Within HSE06+SOC, CuSrSbTe₃ in P2₁/m is found to have a undoped Seebeck coefficient (600 K) of -384 μV/K and a undoped Seebeck coefficient (900 K) of -238 μV/K. MoCaN₃ in C2/m was studied in r2SCAN+SOC (remark: The undoped crystal's own electrons and holes change the coefficient by 10 μV/K or more up to 10¹⁹ per cm³ at 900 K, and the second set's often at heavier doping and lower temperature too. Those values hang on the gap, and on giving electrons and holes the same relaxation time. r2SCAN usually makes a gap too narrow. HSE06 gives these bands a gap of 1.73 eV), where its undoped Seebeck coefficient with scattering by density of states (600 K) equals 6 μV/K and its undoped Seebeck coefficient with scattering by density of states (900 K) equals 44 μV/K. Within r²SCAN, ScNaAs₂O₇ in C2 is found to have an isochoric specific heat at 298 K of 0.607 J/(g K). Within r2SCAN+rVV10, BaO in P63/mmc is found to have a largest Pockels coefficient of 0.00 pm/V, a largest n3r of 0.00 pm/V and a largest n3r over the permittivity along the field of 0.00 pm/V. Positive charge carriers (holes) in Mg₅CaSe₆ in C2/m was studied in HSE06+SOC, where its highest power factor over relaxation time (300 K) equals 7.7 ×10¹⁰ W/(m K² s), its highest power factor over relaxation time (600 K) equals 22 ×10¹⁰ W/(m K² s) and its highest power factor over relaxation time (900 K) equals 40 ×10¹⁰ W/(m K² s). glaserite-type Mo₂NaK₃O₈ in P-3m1 was studied in HSE06, where its electronic permittivity equals 2.59, its refractive index equals 1.61, its birefringence equals 0.029, its reflectance below the gap equals 0.055 and its electronic polarisability equals 19.6 Å³ per formula unit. OsSm₂LiO₆ in P2₁/c was studied in r²SCAN (remark: 4f levels left out), where its computed least direct gap equals 1.21 eV and its computed band gap with spin-orbit coupling equals 1.08 eV. Within r2SCAN+U, NiPtO4 in Cmmm (at 300 K) is found to have a lattice thermal conductivity within one 100 nm grain (a) of 13 W/(m K), a lattice thermal conductivity within one 100 nm grain (b) of 7.3 W/(m K) and a lattice thermal conductivity within one 100 nm grain (c) of 44 W/(m K). Within r²SCAN, AlCdNaF₆ in Pnma (for T = 300 K) is found to have a cubic forces at classical thermal displacements percent of harmonic of 18, a four phonon percent of heat carrying phonons scattering of 15 and a tunnelling percent of conductivity of 26. PdCa₄O₆ in R-3c (for T = 600 K) was studied in r²SCAN, where its lattice thermal conductivity equals 2.3 W/(m K), its isotopically pure lattice thermal conductivity equals 2.3 W/(m K), its lattice thermal conductivity in 100 nm grains equals 2.1 W/(m K), its lattice thermal diffusivity equals 0.75 mm²/s, its isochoric heat capacity equals 3.09 MJ/(m³ K) and its heat capacity weighted anharmonic linewidth percent of frequency equals 4.8. Positive charge carriers (holes) in In₂BaSe₂S₂ in Cccm was studied in HSE06+SOC, where its highest power factor over relaxation time (300 K) equals 6.5 ×10¹⁰ W/(m K² s), its highest power factor over relaxation time (600 K) equals 18 ×10¹⁰ W/(m K² s) and its highest power factor over relaxation time (900 K) equals 28 ×10¹⁰ W/(m K² s). Within r2SCAN+rVV10, BeZn₃Te₄ in I-42m is found to have a formation energy of -0.51 eV per atom. ordered CaTe₀.₈S₀.₂ in Immm was studied in r2SCAN+rVV10, where its rms displacement at 298 K (S, a) equals 0.097 Å, its rms displacement at 298 K (S, b) equals 0.127 Å and its rms displacement at 298 K (S, c) equals 0.098 Å. Sn₄Zr₅ in P6₃/mcm was studied in r²SCAN, where its highest phonon frequency equals 253 cm-1, its mean phonon frequency equals 145 cm-1, its Debye temperature of the mean phonon frequency equals 278 K, its widest phonon gap equals 0 cm-1, its zero point energy equals 26.9 meV/atom and its isochoric specific heat at 298 K equals 0.231 J/(g K). Holes in Mg2ZnP2 in P3m1 was studied in r2SCAN+SOC, where its Seebeck coefficient at 300 K (doping 1e+18 per cm³) equals 463 μV/K, its Seebeck coefficient at 300 K (doping 1e+19 per cm³) equals 271 μV/K, its Seebeck coefficient at 300 K (doping 1e+20 per cm³) equals 126 μV/K and its Seebeck coefficient at 300 K (doping 1e+21 per cm³) equals 55 μV/K. Within r²SCAN, La₃ONS₂ in C2/m (for T = 600 K) is found to have a lattice thermal conductivity (a) of 2.3 W/(m K), a lattice thermal conductivity (b) of 3.4 W/(m K) and a lattice thermal conductivity (c) of 1.6 W/(m K).